Calculated properties

the reaction (CH3)3CNH2* → (CH3)3CNH* + H* on Mo(110) precovered with 8.0 Cl per nm², 1.12 nm² cell | optB88-vdW//rev-vdW-DF2 (remark: the same calculation in rev-vdW-DF2 missed its lab check on clean surfaces' barriers; the layer rearranges into a higher form than its reference, and a lower one may exist) | forward barrier Ea,fwd, referenced to the adsorbed reactant 1.27 eV | apparent activation barrier, referenced to the gas-phase reactant 0.79 eV | ETS(covered) − ETS(clean), both relative to the gas phase 1.44 eV
Ir(111) surface step CH3CH2OH(a) → CH3CHOH(a) + H(a) (1.9 MeCp/nm² preadsorbed), 1.61 nm² cell | optB88-vdW//rev-vdW-DF2 (remark: the same calculation in rev-vdW-DF2 missed its lab check on clean surfaces' barriers) | forward barrier Ea,fwd, referenced to the adsorbed reactant 0.73 eV | reverse activation barrier from the separately adsorbed products 0.86 eV
Ru(acac)3(ads) → Ru(acac)2(ads) + acac(ads) on CO-precovered Ru(0001) (5.7 CO/nm²), 1.59 nm² cell, acac: acetylacetonate | r²SCAN+rVV10//rev-vdW-DF2 (remark: the same calculation in rev-vdW-DF2 missed its lab check on clean surfaces' barriers; the path may rise further; only an estimate, as no saddle converged) | forward barrier Ea,fwd, referenced to the adsorbed reactant 1.00 eV
SiH3Cl* → SiH3* + Cl* on Mo3Si(110), Si-terminated, 3.7 N(CH3)2 nm⁻² precoverage, 1.35 nm² cell | RPBE//rev-vdW-DF2 (remark: an adsorbed state may be short-lived; the layer rearranges into a higher form than its reference, and a lower one may exist; the search may have missed a lower arrangement of the layer; the top lies below the separated reactants or products) | forward barrier Ea,fwd, referenced to the adsorbed reactant 0.66 eV
the reaction Cu(CF3C(O)CC(CF3)O)(vtms)* → Cu(vtms)* + CF3C(O)CC(CF3)O* on Al/Cu-terminated η2-CuAl(001) (axes b < c < a), vtms: vinyltrimethylsilane, SiC5H12 | rev-vdW-DF2 (remark: this method missed its lab check) | forward barrier Ea,fwd, referenced to the adsorbed reactant 0.10 eV
reaction Rh(EtCp)(cod)* → Rh(EtCp)* + cod* on Rh(111) precovered with 10.2 H per nm², 1.57 nm² cell, cod: 1,5-cyclooctadiene | optB88-vdW//rev-vdW-DF2 (remark: the same calculation in rev-vdW-DF2 missed its lab check on clean surfaces' barriers; DFT didn't follow the whole path) | forward barrier Ea,fwd, referenced to the adsorbed reactant 1.43 eV
splitting of surface-bound C2H4 into 2 surface-bound CH2 fragments on aluminum-terminated NiAl(100) | RPBE//rev-vdW-DF2 | forward barrier Ea,fwd, referenced to the adsorbed reactant 1.70 eV | apparent activation barrier, referenced to the gas-phase reactant 0.45 eV
dissociation of Si3H8* into SiH3SiH2SiH2* and H* on the Si-terminated HfSi(210) surface (lattice parameters b < c < a) | optB88-vdW//rev-vdW-DF2 (remark: the same calculation in rev-vdW-DF2 missed its lab check; an adsorbate has partly split) | forward barrier Ea,fwd, referenced to the adsorbed reactant 0.25 eV
H-transfer step from adsorbed CH2CHC to the Pt(111) surface, CH2CHC* → CHCHC* + H* | RPBE//rev-vdW-DF2 | forward barrier Ea,fwd, referenced to the adsorbed reactant 1.21 eV
surface reaction cyclo[CH2CH2CH2CH2CHCH]* -> cyclo[CH2CH2CH2CHCHCH]* + H* on the (131) face of C54 TiSi2, Si/Ti-terminated, in the a < b < c setting | r²SCAN+rVV10//rev-vdW-DF2 (remark: the same calculation in rev-vdW-DF2 missed its lab check) | forward barrier Ea,fwd, referenced to the adsorbed reactant 0.49 eV | apparent activation barrier, referenced to the gas-phase reactant -0.79 eV
reaction Mo(N(CH3)2)4* → Mo(CH3NCH2)(N(CH3)2)3* + H* on Si-terminated tetragonal MoSi2(112) precovered with 4.8 I per nm², 1.65 nm² cell | r²SCAN+rVV10//rev-vdW-DF2 (remark: the same calculation in rev-vdW-DF2 missed its lab check on clean surfaces' barriers; includes a transfer of charge that depends on the cell, and is probably overstated; the layer rearranges into a higher form than its reference, and a lower one may exist) | forward barrier Ea,fwd, referenced to the adsorbed reactant 1.41 eV
reaction Rh(Cp)* → Rh(cyclo[CCHCHCHCH])* + H* on Al/Rh-terminated RhAl(110) precovered with 2.0 Al(CH3) per nm², 1.01 nm² cell | optB88-vdW//rev-vdW-DF2 (remark: the same calculation in rev-vdW-DF2 missed its lab check on clean surfaces' barriers) | forward barrier Ea,fwd, referenced to the adsorbed reactant 1.24 eV | ETS(covered) − ETS(clean), both relative to the gas phase -1.16 eV
surface step Al(CH3O)I2* → AlI2* + CH3O* on Al-terminated ZrAl3(110) with the D0₂₃ structure | r²SCAN+rVV10//rev-vdW-DF2 (remark: the same calculation in rev-vdW-DF2 missed its lab check) | forward barrier Ea,fwd, referenced to the adsorbed reactant 0.83 eV | apparent activation barrier, referenced to the gas-phase reactant -2.36 eV
adsorbed SiCl4 → adsorbed SiCl3 + adsorbed Cl on Ni/Si-terminated NiSi(111) bearing 1.9 Me-amd ligands per nm², 1.54 nm² cell, Me-amd: N,N'-dimethylacetamidinate | optB88-vdW//rev-vdW-DF2 (remark: the same calculation in rev-vdW-DF2 missed its lab check on clean surfaces' barriers; the search may have missed a lower arrangement of the layer; the saddle is mainly another motion than the bond's breaking) | forward barrier Ea,fwd, referenced to the adsorbed reactant 0.59 eV | apparent activation barrier, referenced to the gas-phase reactant -0.13 eV
CCHCHCHCC* → CCHCHCHC* + C* on Al/Ru-terminated RuAl(110) | r²SCAN+rVV10//rev-vdW-DF2 (remark: the same calculation in rev-vdW-DF2 missed its lab check; the slab's lower magnetic state isn't used) | forward barrier Ea,fwd, referenced to the adsorbed reactant 1.20 eV
reaction Cu(P(CH3)3)(Cp)* → Cu(Cp)* + P(CH3)3* on Al-terminated θ-CuAl2(001) precovered with 21.9 Cu per nm², 1.83 nm² cell | optB88-vdW//rev-vdW-DF2 (remark: the same calculation in rev-vdW-DF2 missed its lab check on clean surfaces' barriers; an adsorbate's ring lies on the surface, and has nearly left its metal; it may split as it lands; the layer has a lower arrangement that the search missed; the layer is metastable) | forward barrier Ea,fwd, referenced to the adsorbed reactant 0.20 eV
bond scission of adsorbed CH3N(CH3)CH2CH2 that gives N(CH3)2* and C2H4* on the Al-terminated (10-11) surface of Ni2Al3 | r²SCAN+rVV10//rev-vdW-DF2 (remark: the same calculation in rev-vdW-DF2 missed its lab check) | forward barrier Ea,fwd, referenced to the adsorbed reactant 1.35 eV
the reaction cyclo[C(CH3)(SiCl2)CHCHCHCH]* → cyclo[C(CH3)(SiCl)CHCHCHCH]* + Cl* on Si-terminated ZrSi2(021) (axes c < a < b) | optB88-vdW//rev-vdW-DF2 (remark: the same calculation in rev-vdW-DF2 missed its lab check) | forward barrier Ea,fwd, referenced to the adsorbed reactant 0.38 eV
the reaction CH2C(C)NH2* → CHC(C)NH2* + H* on Co/Si-terminated CoSi2(110) | r²SCAN+rVV10//rev-vdW-DF2 (remark: the same calculation in rev-vdW-DF2 missed its lab check) | forward barrier Ea,fwd, referenced to the adsorbed reactant 0.54 eV
reaction Sc(N(CH3)2)* → Sc* + N(CH3)2* on Sc/Si-terminated ScSi(010) (axes c < a < b) | rev-vdW-DF2 (remark: this method missed its lab check; only an estimate, as no saddle converged) | forward barrier Ea,fwd, referenced to the adsorbed reactant 1.02 eV
splitting of chemisorbed SiCl3OH into adsorbed SiCl2OH and a chlorine adatom on Si-terminated Mo5Si3(110) | rev-vdW-DF2 (remark: this method missed its lab check) | forward barrier Ea,fwd, referenced to the adsorbed reactant 0.60 eV | apparent activation barrier, referenced to the gas-phase reactant 0.11 eV
the reaction HCl* → Cl* + H* on Si-terminated tetragonal WSi2(112) precovered with 7.2 N per nm², 1.24 nm² cell | rev-vdW-DF2 (remark: this method missed its lab check on clean surfaces' barriers; the surface itself rearranges; an adsorbed state may be short-lived; the saddle has no imaginary mode on a rigid slab) | forward barrier Ea,fwd, referenced to the adsorbed reactant 0.11 eV
SiH3N(CH3)2* dissociation to N(CH3)2* and SiH3* on the Si-terminated NbSi2(10-12) surface at a precoverage of 6.5 Br nm⁻², 1.53 nm² cell | optB88-vdW//rev-vdW-DF2 (remark: the same calculation in rev-vdW-DF2 missed its lab check on clean surfaces' barriers; the surface itself rearranges) | forward barrier Ea,fwd, referenced to the adsorbed reactant 2.02 eV | apparent activation barrier, referenced to the gas-phase reactant 1.47 eV
the reaction TiCl4* → TiCl3* + Cl* on Al-terminated Al3Ti(110) precovered with 17.1 H per nm², 1.4 nm² cell | r²SCAN+rVV10//rev-vdW-DF2 (remark: the same calculation in rev-vdW-DF2 missed its lab check on clean surfaces' barriers; an adsorbed state may be short-lived; the search may have missed a lower arrangement of the layer) | forward barrier Ea,fwd, referenced to the adsorbed reactant 0.20 eV